Relaxed structures from a DFT study of a Ga dangling bond (backed by three N) near the interface of SiO2 on GaN(1-100)

They can include metastable forms and reference structures, such as a clean host or a free molecule. Learned potentials proposed many of the starting structures, and made any amorphous part.

A reaction's end (Ga80H5N80O70Si35, charge +1), relaxed in HSE06:
270
Lattice="12.7344 0 0 0 10.3688 0 -0.7418 0.9081 25.2844" pbc="T T T"
N 10.892 4.708 0.417
Ga 10.909 2.73 0.588
N 4.584 4.851 0.623
Ga 10.965 7.948 0.644
Ga 1.391 8.048 0.601
N 10.853 9.893 0.643
N 1.464 10.038 0.602
Ga 1.403 2.8 0.682
N 7.713 4.608 0.704
N 1.398 4.752 0.666
Ga 4.589 2.887 0.793
Ga 4.517 8.076 0.806
N 4.62 10.019 0.823
Ga 7.734 2.701 0.948
N 7.693 9.979 0.883
Ga 7.733 8.08 0.958
Ga 12.529 0.245 1.503
Ga 9.345 5.339 1.544
Ga 12.49 5.422 1.478
N 12.509 2.193 1.567
Ga 2.966 5.479 1.596
N 9.34 7.311 1.595
N 12.55 7.377 1.59
Ga 9.37 0.23 1.724
Ga 2.978 0.292 1.693
N 2.985 2.241 1.676
N 9.403 2.161 1.722
Ga 6.166 5.403 1.662
N 2.916 7.422 1.672
N 6.144 7.365 1.678
Ga 6.125 0.286 1.841
N 6.115 2.212 1.827
N 12.506 4.786 3.346
Ga 12.512 2.823 3.416
N 2.972 4.811 3.429
N 9.35 4.781 3.411
Ga 12.538 8.01 3.429
N 12.527 9.974 3.371
Ga 9.373 2.824 3.527
Ga 2.966 2.855 3.503
N 6.152 4.804 3.493
Ga 2.934 8.028 3.506
Ga 9.365 7.975 3.497
N 9.349 9.928 3.511
N 2.966 9.984 3.493
Ga 6.148 2.852 3.613
Ga 6.14 8.003 3.562
N 6.149 9.95 3.599
Ga 1.353 5.427 4.345
Ga 10.966 0.225 4.385
Ga 1.353 0.25 4.376
N 1.357 2.206 4.372
N 7.775 2.189 4.441
N 10.961 2.181 4.405
Ga 4.541 5.436 4.409
Ga 7.77 5.418 4.396
Ga 10.951 5.413 4.352
N 1.355 7.379 4.41
N 4.532 7.384 4.422
N 7.763 7.367 4.408
N 10.961 7.366 4.381
Ga 4.534 0.25 4.463
Ga 7.77 0.231 4.457
N 4.537 2.203 4.451
Ga 1.363 2.833 6.22
Ga 10.942 2.826 6.24
N 1.364 4.789 6.187
N 4.558 4.793 6.235
N 7.762 4.784 6.226
N 10.937 4.783 6.194
Ga 10.958 8.006 6.241
N 1.367 9.971 6.207
N 10.95 9.959 6.215
Ga 4.551 2.839 6.278
Ga 7.767 2.829 6.276
Ga 1.37 8.016 6.255
Ga 4.541 8.015 6.277
Ga 7.758 8.008 6.267
N 4.545 9.965 6.268
N 7.759 9.959 6.268
N 2.949 2.192 7.141
N 12.52 2.188 7.149
Ga 2.949 5.428 7.142
Ga 12.519 5.421 7.15
N 9.365 7.369 7.149
N 6.162 2.193 7.158
N 9.357 2.189 7.176
Ga 6.164 5.423 7.155
Ga 9.358 5.416 7.157
N -0.2 7.374 7.197
N 2.95 7.381 7.197
N 6.148 7.374 7.159
Ga -0.206 10.601 7.159
Ga 2.946 10.606 7.165
Ga 6.15 10.604 7.164
Ga 9.364 10.601 7.159
Ga -0.224 2.83 8.982
Ga 2.959 2.83 8.971
Ga 6.165 2.835 8.995
Ga 9.343 2.828 9.023
N -0.221 4.787 8.985
N 2.954 4.789 8.966
N 6.17 4.788 8.986
N 9.353 4.779 8.991
Ga 6.142 8.01 9.009
Ga 9.371 8.01 8.99
N -0.206 9.959 8.983
N 2.955 9.964 8.986
N 6.145 9.96 8.977
N 9.353 9.966 8.982
Ga -0.18 8.011 9.059
Ga 2.954 8.019 9.062
N 1.368 2.172 9.857
N 4.565 2.179 9.861
N 7.74 2.205 9.945
N 10.934 2.194 9.934
Ga 1.37 5.449 9.909
Ga 4.557 5.434 9.876
Ga 7.769 5.399 9.937
N 7.765 7.353 9.854
N 10.953 7.361 9.945
Ga 1.378 10.575 9.936
Ga 4.55 10.587 9.908
Ga 7.737 10.618 9.873
Ga 10.946 10.603 9.908
Ga 10.93 5.406 9.951
N 4.55 7.384 9.974
N 1.399 7.394 10.074
Ga 1.375 2.864 11.638
Ga 7.773 8.027 11.643
Ga 4.554 2.838 11.666
N 1.361 4.827 11.713
N 4.561 4.795 11.673
N 10.948 9.947 11.717
N 4.532 9.951 11.721
N 7.721 9.972 11.665
Ga 7.713 2.827 11.814
Ga 10.941 2.842 11.777
N 7.788 4.769 11.792
N 10.906 4.79 11.799
Ga 4.575 8.017 11.845
Ga 10.958 7.999 11.773
N 1.384 9.926 11.754
Ga 1.411 8.007 12.018
N 2.949 2.22 12.513
N -0.166 2.141 12.61
N 9.338 2.139 12.633
Ga 6.146 5.369 12.649
N 6.25 7.324 12.601
N 9.32 7.416 12.641
Ga 9.325 10.574 12.587
N 6.092 2.131 12.72
Ga -0.213 5.364 12.747
Ga 2.984 5.403 12.653
Ga -0.203 10.541 12.689
Ga 6.134 10.538 12.662
Ga 2.96 10.609 12.714
Ga 9.342 5.436 12.81
N -0.243 7.318 12.904
N 3.101 7.362 13.099
H 9.367 2.408 13.617
Si 0.039 2.757 14.241
Si 2.893 2.854 14.157
O -0.182 4.336 14.244
O 2.885 4.438 14.15
O 5.987 4.396 14.173
Si 6.373 7.956 14.248
Si 9.216 8.174 14.248
O 6.095 9.525 14.178
O 9.158 9.766 14.18
H 2.883 10.268 14.194
Si 5.754 2.829 14.327
O -0.231 9.61 14.259
Si 12.146 8.075 14.51
O 9.464 5.043 14.588
O 1.508 2.291 14.773
O 4.27 2.341 14.809
O 5.21 7.068 14.933
Si 3.637 7.478 14.882
O 7.829 7.593 14.88
O 10.603 7.75 14.93
O 11.651 1.937 15.059
O 6.658 2.153 15.446
O 3.699 8.911 15.678
O 2.849 6.45 15.841
O 0.157 7.393 15.76
Si 9.355 4.725 16.158
O 7.897 4.144 16.499
Si 11.373 2.322 16.598
O 10.386 3.565 16.602
Si 7.268 2.715 16.825
O 8.251 1.499 17.147
O 0.04 2.75 17.264
O 9.594 5.888 17.255
Si 3.896 9.165 17.282
O 10.785 1.064 17.417
Si 0.092 7.594 17.377
Si 2.781 6.423 17.471
O 0.391 9.169 17.588
O 2.791 10.294 17.638
O 1.243 6.598 17.931
O 3.627 7.714 17.963
O 5.278 9.637 18.011
O 6.312 2.976 18.084
Si 9.368 1.095 18.193
O 3.411 5.107 18.158
O 11.478 7.291 18.19
Si 1.438 10.001 18.474
Si 10.112 6.552 18.623
Si 0.438 2.523 18.808
O 9.045 10.036 18.792
O 0.821 0.984 19.054
O 1.642 3.483 19.151
O 8.939 7.526 19.15
O 9.411 2.237 19.342
Si 3.105 4.041 19.343
O 4.152 2.825 19.379
Si 5.733 2.577 19.523
Si 5.627 9.867 19.601
O 1.841 9.033 19.68
O 11.95 2.949 19.754
Si 8.556 8.923 19.831
O 6.034 1.038 19.851
O 10.427 5.618 19.938
O 6.944 9.012 20.049
Si 10.604 2.404 20.423
O 4.32 9.574 20.537
O 6.367 3.439 20.754
O 3.16 4.694 20.814
Si 2.917 8.799 20.833
O 3.306 7.255 20.927
O 10.912 0.927 20.97
O 8.167 5.331 21.18
O 5.502 5.87 21.217
O 9.417 9.124 21.211
Si 9.768 5.083 21.32
O 10.102 3.507 21.487
Si 6.686 4.809 21.536
Si 3.903 5.914 21.514
O 12.055 8.99 21.782
Si 10.717 9.922 21.781
O 2.062 9.168 22.147
O 10.327 5.765 22.721
Si 0.583 9.293 22.787
O 3.559 5.813 23.109
O 0.306 10.874 23.127
O 6.673 4.714 23.173
O 10.514 10.423 23.304
O 2.626 0.906 23.848
O 8.198 10.999 23.847
O 5.43 11.068 23.892
O 8.262 6.654 23.986
Si 9.876 6.472 24.107
O 5.676 6.902 24.19
O 0.556 8.433 24.154
H 6.684 8.632 24.238
H 7.351 9.012 24.207
Si 9.745 1.031 24.283
Si 1.09 1.295 24.26
Si 6.905 5.862 24.264
O 10.052 2.597 24.365
O 0.783 2.855 24.368
Si 4.065 6.651 24.371
O 10.434 7.933 24.371
Si 6.854 1.194 24.528
Si 4.025 1.308 24.498
O 4.103 2.897 24.545
O 3.503 8.128 24.514
O 6.976 2.752 24.66
H 0.684 5.999 24.987
